{"formula": "CdRuSrH6", "sg": "Cm", "xc": "DFT-PBEsol", "remark": "doubtful: it relaxed to a cell whose proportions differ from the given one's by over 8%", "E_f [eV per atom]": -0.34}
{"formula": "NaH2N", "sg": "P-421m", "case": "ε_biax = -1.5% in the (001) plane", "xc": "DD-RSH-CAM", "theoretical bandgap [eV]": 6.16}
{"formula": "Zn3Cd2S2Se3", "sg": "Imm2", "case": "uniaxial strain ε = -1.5% along [010]", "xc": "MACE-MPA-0 (machine-learned potential)", "volume per atom [Å^3/atom]": 24.4}
{"formula": "Sn2Ta3Hf3", "sg": "R32", "xc": "optB88-vdW", "E_f [eV per atom]": -0.06}